Within r2SCAN meta-GGA, the (0001) surface of ZnGeF6 (R-3) (ending in half a plane of Zn over 3 F, from the bulk band edges) is found to have a conduction band minimum below the vacuum level of 5.5 eV.

The (100) surface of monoclinic Ge₂MoO₆ (C2/c, No. 15) (top layer half a layer of O, then Ge, half a layer of O and O, from the bulk band edges) was studied in r2SCAN+U, where its conduction band minimum below the vacuum level equals 5.4 eV.

Within r2SCAN with HSE06 band edges, Ge on P's site in beta-ZnP2 (P21/c) (site 4e at 0.08 0.74 0.89) (remark: further charges may be stable) is found to have an unpaired-electron count n_unp at a net charge of 0 of 1 and an unpaired-electron count n_unp at a net charge of -1 of 0.00.

The (10-10) surface of SrIn3 (P63/mmc) (ending in 2 In over In) was studied in r2SCAN meta-GGA, where its vertical relaxation of surface indium (negative towards the centre of the slab) equals -0.51 angstrom.

The (100) surface of cubic LiCa₄B₃N₆ (Im3̄m, No. 229) (top layer half a layer of Ca, then N) was studied in r2SCAN meta-GGA, where its surface LUMO depth below the bulk conduction band minimum equals 1.23 eV and its azimuthally averaged tensile surface stress equals -0.2 N/m.

Within r2SCAN with HSE06 band edges, a Hᵢ center in cubic Mg₃P₂ (at the allowed chemical potentials that minimize its formation energy) is found to have a formation energy ΔEf with the Fermi level at the center of the bandgap of 1.20 eV.

Within r2SCAN+rVV10, monoclinic Fe₂Nb₅VSe₂₀ (Pm, No. 6) is found to have an exfoliation energy of 24.0 meV/Å^2, a per-atom exfoliation energy of 63 meV/atom, a N(EF) of the monolayer of 0.26 per eV per atom, a vacuum level shift ΔE_vac across the layer of 0.07 eV and a net magnetisation M of the isolated layer of 3.81 μB per formula unit.

The (112̄) surface of monoclinic Ca₃HfZr₂N₆ (C2/m, No. 12) (top layer 3 N, then Ca₃HfZr₂, from the bulk band edges) was studied in HSE06 hybrid DFT, where its conduction band minimum below the vacuum level equals 2.4 eV.

An O_{P} center in cubic ordered InAs₀.₂₅P₀.₇₅ (P4̄3m, No. 215) (at the allowed chemical potentials that minimize its formation energy) was studied in r2SCAN+rVV10 with HSE06 band edges, where its ΔEf(q = +1) with the Fermi energy at the VBM equals 0.93 eV, its ΔEf(q = 0) with the Fermi energy at the VBM equals 1.90 eV and its ΔEf(q = -1) with the Fermi energy at the VBM equals 2.96 eV.

Within r2SCAN+rVV10, the (102) surface of alpha-SnO (top layer SnO, then SnO) is found to have a vertical relaxation of surface tin (negative towards the centre of the slab) of 0.01 angstrom and a vertical relaxation of surface oxygen (negative towards the centre of the slab) of -0.07 angstrom.

The (101) surface of monoclinic AgFe(SO₄)₂ (C2/m, No. 12) (top layer O, then O and 2 O, from the bulk band edges) was studied in r2SCAN+U, where its VBM depth below vacuum equals 7.4 eV.

F on O's site in K4Ru2OCl10 (I4/mmm) (in equilibrium with the phases into which the crystal would decompose) was studied in r2SCAN+rVV10 with HSE06 band edges, where its formation energy ΔEf with the Fermi level at the center of the bandgap equals -0.23 eV.

Within r2SCAN with HSE06 band edges, B on Si's site in SiC (P3m1) (site 1b at 1/3 2/3 0.2, in the growth that favours it most) (remark: further charges may be stable) is found to have a ΔEf(q = 0) with the Fermi energy at the VBM of 2.52 eV and a ΔEf(q = -1) with the Fermi energy at the VBM of 2.92 eV.

Within HSE06 hybrid DFT, interstitial Mo in MoO3 (Pna21) is found to have a transition level ε(6+/5+) measured from the VBM of 2.33 eV and a transition level ε(6+/5+) measured down from the CBM of 0.75 eV.

A Cl_{O} center in CdI2-type NiO₂ was studied in HSE06 hybrid DFT, where its transition level ε(+/0) measured from the VBM equals 1.15 eV, its transition level ε(+/0) measured down from the CBM equals 1.33 eV, its transition level ε(0/-) measured from the VBM equals 2.12 eV and its transition level ε(0/-) measured down from the CBM equals 0.37 eV.

A neutral Vac_{Sb} center in rhombohedral Sb₁₆Se₃ (R3̄m, No. 166) (Wyckoff 6c, x = 0, y = 0, z = 0.32, antimony-rich) was studied in r2SCAN+rVV10, where its ΔEf equals 0.2 eV.

Cu on Sr's site in SrCu2GeS4 (P3221) was studied in r2SCAN with HSE06 band edges (remark: further charges may be stable), where its transition level ε(0/-) measured from the VBM equals 0.03 eV, its transition level ε(0/-) measured down from the CBM equals 2.36 eV, its transition level ε(-/3-) measured from the VBM equals 1.99 eV and its transition level ε(-/3-) measured down from the CBM equals 0.39 eV.

Within r2SCAN+rVV10, triclinic SbOF₃ (P1̄, No. 2) is found to have a calculated Eg^dir of 3.71 eV and a calculated SOC-corrected band gap of 3.67 eV.

The (100) surface of AsO2 (Pnma) (ending in O (out of 3 O) over As, 2 O (out of 3 O) and As) was studied in r2SCAN+rVV10, where its E_cleav equals 62.8 meV/Å^2, its energy of occupied surface states above the valence band maximum equals 0.39 eV and its azimuthally averaged tensile surface stress equals 0.0 N/m.

Within r2SCAN meta-GGA, the (100) surface of Mn4Co5Ga (P4/mmm) (ending in Mn4Ga over 5 Co) is found to have a workfunction of 3.9 eV.

Within r2SCAN with HSE06 band edges, a Srᵢ center in tetragonal SrCu₂O₂ (I4₁/amd, No. 141) (remark: further charges may be stable) is found to have a ZPL for capture of a valence-band hole (initial charge state +1) of 2.50 eV, a Franck-Condon shift dFC for capture of a hole by a center of charge +1 of 0.22 eV, a peak emission energy Eem for hole capture at charge +1 (if radiative) of 2.29 eV and a luminescence band width at 300 K for capture of a hole by the defect with charge +1 of 0.25 eV.

A Dy_{Al} center in monoclinic Al₂Se₃ (Cc, No. 9) (site 4a: 0.03 0.25 0.5) was studied in r2SCAN+rVV10 with HSE06 band edges (remark: 4f levels left out), where its transition level ε(+/0) measured from the VBM equals 0.35 eV, its transition level ε(+/0) measured down from the CBM equals 2.62 eV, its transition level ε(0/2-) measured from the VBM equals 2.79 eV and its transition level ε(0/2-) measured down from the CBM equals 0.17 eV.

A C_{Bi} center in trigonal BaMg₅Bi₄ (P3̄m1, No. 164) (Wyckoff position 2d (1/3, 2/3, 0.4)) was studied in r2SCAN+rVV10 with HSE06 band edges, where its transition level ε(0/-) measured from the VBM equals 0.01 eV and its transition level ε(0/-) measured down from the CBM equals 0.58 eV.

Within HSE06 hybrid DFT, monoclinic TlBr₂F (C2/m, No. 12) is found to have a calculated energy band gap of an isolated layer of 3.04 eV.

The (112) surface of HoNi2B2C (I4/mmm) (ending in B over HoNi2C) was studied in r2SCAN meta-GGA, where its azimuthally averaged tensile surface stress equals 1.9 N/m.

Within r2SCAN meta-GGA, the (0001) surface of 6H-Ba₄Ta₂O₉ (P6₃/m, No. 176) (top layer half a layer of Ba, then 3 O, from the bulk band edges) is found to have a conduction band minimum below the vacuum level of -1.0 eV.

The (100) surface of C15 ScIr₂ (top layer half a layer of Sc, then 2 Ir) was studied in r2SCAN meta-GGA, where its azimuthally averaged tensile surface stress equals 2.1 N/m.

Within DD-RSH-CAM, a Mg_{Sc} center in rhombohedral Y₃ScO₆ (R3̄, No. 148) (site 3a: 0 0 0) is found to have a transition level ε(2+/+) measured from the VBM of 1.29 eV, a transition level ε(2+/+) measured down from the CBM of 6.26 eV, a transition level ε(+/-) measured from the VBM of 1.93 eV and a transition level ε(+/-) measured down from the CBM of 5.62 eV.

Within r2SCAN+rVV10, the (010) surface of orthorhombic C₁₄H₁₆CuN₆S₂ (Cmc2₁, No. 36) (top layer N, then 2 H) is found to have a surface LUMO depth below the bulk conduction band minimum of 0.33 eV and an azimuthally averaged tensile surface stress of 0.2 N/m.

A Li_{Mg} center in tetragonal ordered Mg₀.₅Zn₀.₅Se (I4̄2d, No. 122) was studied in r2SCAN+rVV10 with HSE06 band edges (remark: further charges may be stable), where its transition level ε(0/-) measured from the VBM equals 0.64 eV and its transition level ε(0/-) measured down from the CBM equals 2.42 eV.

Within HSE06 hybrid DFT, the (011) surface of orthorhombic Sc₃SbO₇ (C222₁, No. 20) (top layer 3 O, then O, from the bulk band edges) is found to have a conduction band minimum below the vacuum level of 2.7 eV.

Within r2SCAN+rVV10 with HSE06 band edges, a Ni_{Sc} center in orthorhombic ScAsS₃ (Pnma, No. 62) is found to have a transition level ε(+/0) measured from the VBM of 0.63 eV, a transition level ε(+/0) measured down from the CBM of 0.96 eV, a transition level ε(0/-) measured from the VBM of 1.01 eV and a transition level ε(0/-) measured down from the CBM of 0.58 eV.